First-principles data

At the r2SCAN level, the Σ97 (978)[11-2] symmetric tilt grain boundary in bcc Mo shows a nearest-neighbour Mo–Mo spacing (minimum) of 2.40 Å.